First-principles data

| compound | system | theory | remark | isotropic component of the ⁹¹Zr hyperfine tensor [MHz] |
|---|---|---|---|---|
| baddeleyite (zirconium dioxide) | Nb on the Zr site (Nb_Zr), charge 0, spin 1/2, about C1 symmetry, nucleus: Zr with 7 O at 2.05 to 2.28 Å, 3.43 Å from the atom with the most spin | DD-PBE0 on HSE06 geometries | hardly checked against measurements for such a metal; the isotropic part is numerically unsure by about 3 MHz; the isotropic part lacks core polarization | -12.5 |